[DFT-LDA] cubic PdPtIn2 (space group Fm-3m), compare: mixture: calculated band gap in LDA = 0.00 eV
[DFT-LDA] LaCo3Ni2 (space group P6/mmm), compare: mixture: calculated band gap in LDA = 0.00 eV